DFT results

crystal; system; functional; remark; transition level above valence band of amorphous InGaZnO4 (+1/0) [eV]
an O vacancy with added S near the interface of amorphous SiO2 on amorphous InGaZnO4; 5.6 Å into the amorphous SiO2 from interface 1; r2SCAN; "one site in one model; one charge is only metastable; the same calculation in HSE06 missed its lab check"; 1.64